Computed values

NbLiO2 in No. 160 by r2SCAN → elastic stiffness constant C11 450 GPa, elastic stiffness constant C12 114 GPa, elastic stiffness constant C13 30.7 GPa, elastic stiffness constant C33 276 GPa, elastic stiffness constant C44 29.4 GPa, elastic stiffness constant C14 17.3 GPa
Ce2CS in R-3m by r2SCAN → ΔE_f -1.35 eV/atom